With harmonic transition-state theory on RPBE//rev-vdW-DF2, we obtain for the reaction NH3* → NH2* + H* on Ru(0001) precovered with 9.8 NH per nm² (1.02 nm² cell) (remark: the layer rearranges into a higher form than its reference, and a lower one may exist) a log10 of the reverse rate constant in s⁻¹ at 300 °C, per site at unit coverages of 8.0 and a log10 γ (reaction probability per gas-phase collision with the surface, no blocking by the layer, 300 °C) of -15.5.

Calculations on the reaction MoO* → Mo* + O* on Mo(110) precovered with 7.1 C per nm² (1.12 nm² cell) with harmonic transition-state theory on r²SCAN+rVV10//rev-vdW-DF2 (remark: the same calculation in rev-vdW-DF2 missed its lab check on clean surfaces' barriers; the surface itself rearranges; the layer rearranges into a lower form than its reference; the layer has a lower arrangement that the search missed; the layer rearranges into a higher form than its reference, and a lower one may exist; the search may have missed a lower arrangement of the layer; may include a further rebuilding of the surface; only an estimate, as no saddle converged) yield a log10 of the reverse rate constant in s⁻¹ at 300 °C, per site at unit coverages of 3.1.

Calculations on N(CH3)3* → CH3N(CH2)CH3* + H* on the Al-terminated Al3Ti(110) surface with harmonic transition-state theory on r²SCAN+rVV10//rev-vdW-DF2 (remark: the same calculation in rev-vdW-DF2 missed its lab check on barriers; a lower minimum than the products' lies just after the saddle) yield a log10 of the reverse rate constant in s⁻¹ at 300 °C, per site at unit coverages of 2.2.

With harmonic transition-state theory on RPBE//rev-vdW-DF2, we obtain for the reaction IrCp(CO)2* → Ir(CO)2* + (Cp)* on Ir(211) (remark: the barrier may be too low, as DFT didn't follow the whole path; it probably has a faster way to split; an earlier saddle may be higher) a log10 of the reverse rate constant in s⁻¹ at 300 °C, per site at unit coverages of 3.5 and a log10 of the reactive sticking probability at 300 °C of 0.0.

Calculations on the reaction CH2C(CH2)NH2* → CH2C(CH2)NH* + H* on Al-terminated θ-CuAl2(001) with harmonic transition-state theory on optB88-vdW//rev-vdW-DF2 (remark: the same calculation in rev-vdW-DF2 missed its lab check on barriers; the surface itself rearranges) yield a log10 of the reverse rate constant in s⁻¹ at 300 °C, per site at unit coverages of -1.6.

Calculations on Al(C2H5)2(ads) + TiI4(ads) → Al(C2H5)2I(ads) + TiI3(ads) on Al-terminated γ-TiAl(110) with harmonic transition-state theory on rev-vdW-DF2 (remark: this method missed its lab check on barriers; the saddle has no imaginary mode on a rigid slab; the program warned about an electronic state; close to its periodic image, so may depend on the cell's size; a reactant or product has no intact minimum) yield a log10 of the reverse rate constant in s⁻¹ at 300 °C, per site at unit coverages of 12.5.

Calculations on CHCCCHC(ads) → CHCC(ads) + CHC(ads) on C49-TiSi2(021) (Si termination, a < c < b) with harmonic transition-state theory on RPBE//rev-vdW-DF2 yield a log10 of the reverse rate constant in s⁻¹ at 300 °C, per site at unit coverages of 4.6.

Calculations on the reaction SiI* + H* → HI* + Si* on Si-terminated NbSi2(10-12) with harmonic transition-state theory on rev-vdW-DF2 (remark: this method missed its lab check on barriers; the saddle is mainly another motion than the bond's breaking) yield a log10 of the reverse rate constant in s⁻¹ at 300 °C, per site at unit coverages of 9.3.